Calculated properties

crystal	space group	functional	result	experiment
Ag₂Al₃	P-1	r²SCAN	optical reflectivity R at 450 nm 73 %; optical reflectivity R at 550 nm 77 %; optical reflectivity R at 633 nm 80 %; optical reflectivity R at 650 nm 81 %	-
CuSbSe₂	Cm	HSE06	theoretical direct band gap 0.94 eV; theoretical Eg^SOC 0.06 eV; theoretical spin-orbit-corrected direct band-gap energy 0.87 eV	CuSbSe2 (phase not stated): band gap = 1.1 eV (approximate)